| Formula | Case | Theory | Remark | Si···H separation of the attacked centre and the leaving atom [angstrom] | Si–H attack distance (target atom to the attacking atom of the molecule) [angstrom] | Distance of the transferred hydrogen from the incoming molecule's attacking hydrogen [angstrom] | H···H separation (leaving atom to transferred atom) [angstrom] |
|---|---|---|---|---|---|---|---|
| a-SiCN:H (39 at.% H, Si36N22C28H54) | reaction Si-H + H2 → Si-H + H2 of one molecule with one Si-H bond, at one 1.49 Å bond picked as typical, with the attacked Si bonded to 1 H, 1 N and 2 C, and the leaving H to 1 Si, with the molecule beside it, before it reacts | r2SCAN+rVV10 | the glass is a bond-switching model | 1.49 | 3.40 | 0.75 | 2.30 |